* HfNbCN (R3m, rhombohedral), neutral vacancy on the N sublattice, 28 atoms per supercell, pure elements as reference: PET-OMat-S (machine-learned potential) formation energy E<sub>f</sub> 2.09 eV
* TaWS<sub>3</sub>Te (P3m1, trigonal), neutral antisite W on the S sublattice (site 2 of 3), 24 atoms per supercell, pure elements as reference: rev-vdW-DF2 formation energy E<sub>f</sub> 4.41 eV
* MnNiF<sub>4</sub> (Cmmm, orthorhombic), neutral vacancy on the F sublattice (next to 1 Mn and 2 Ni), 24 atoms per supercell, pure elements as reference: PBEsol formation energy E<sub>f</sub> 4.33 eV
* MgGeO<sub>3</sub> (C2/m, monoclinic), neutral vacancy on the Mg sublattice, 30 atoms per supercell, pure elements as reference: PBE+D3 (remark: doubtful: it includes the strain energy of another functional's geometry) formation energy E<sub>f</sub> 9.91 eV
* ordered Ge<sub>1.5</sub>Si<sub>1.5</sub>N<sub>4</sub> (R-3m, rhombohedral), neutral vacancy on the Ge sublattice (4-fold site), 28 atoms per supercell, pure elements as reference: PBE formation energy E<sub>f</sub> 7.55 eV
* half-Heusler YAuSn, neutral antisite Sn on the Au sublattice, 24 atoms per supercell, pure elements as reference: PBE formation energy E<sub>f</sub> 3.06 eV
* ordered Ga<sub>0.75</sub>Al<sub>0.25</sub>N (Amm2, orthorhombic), neutral vacancy on the Al sublattice, 32 atoms per supercell, pure elements as reference: PBEsol formation energy E<sub>f</sub> 9.21 eV
* BaAl<sub>4</sub> (I4/mmm, tetragonal), neutral Al self-interstitial, Ba-rich case, periodic cell with 25 atoms: PBE+D4 (remark: doubtful: it includes the strain energy of another functional's geometry) formation energy E<sub>f</sub> 2.99 eV
* HfSnS<sub>4</sub> (P3m1, trigonal), neutral vacancy on the Sn sublattice, 24 atoms per supercell, pure elements as reference: rev-vdW-DF2 formation energy E<sub>f</sub> 3.57 eV
* Sb<sub>3</sub>AsSe<sub>3</sub> (R3m, rhombohedral), neutral antisite Sb on the Se sublattice, 28 atoms per supercell, pure elements as reference: PBEsol formation energy E<sub>f</sub> 0.97 eV
* In<sub>3</sub>AlP<sub>3</sub>As (R3m, rhombohedral), neutral vacancy on the Al sublattice, 32 atoms per supercell, pure elements as reference: MACE-MPA-0 (machine-learned potential) formation energy E<sub>f</sub> 3.32 eV
* NbSi<sub>2</sub> (P3<sub>2</sub>12, trigonal), neutral vacancy on the Nb sublattice, Nb-rich case, periodic cell with 27 atoms: r2SCAN formation energy E<sub>f</sub> 4.23 eV
* orthorhombic PtSi (Pnma), neutral B interstitial, 32-atom cell, Si-rich: PET-MAD-S 1.6 (machine-learned potential) formation energy E<sub>f</sub> 3.77 eV
* ordered Hf<sub>0.5</sub>Ti<sub>0.5</sub>O<sub>2</sub> (C2/m, monoclinic), neutral vacancy on the O sublattice (site 2 of 4), 36 atoms per supercell, pure elements as reference: MACE-MPA-0 (machine-learned potential) formation energy E<sub>f</sub> 5.36 eV
* Hf<sub>4</sub>Co<sub>7</sub>Ge<sub>6</sub> (Im-3m, cubic), neutral antisite Hf on the Co sublattice (6-fold site), 34 atoms per supercell, pure elements as reference: PBE (remark: doubtful: it includes the strain energy of another functional's geometry) formation energy E<sub>f</sub> 1.77 eV
* HfZrTi<sub>2</sub>N<sub>4</sub> (I-4m2, tetragonal), neutral N self-interstitial, 32 atoms per supercell, pure elements as reference: r²SCAN+SOC (remark: doubtful: it includes the strain energy of another functional's geometry) formation energy E<sub>f</sub> 2.79 eV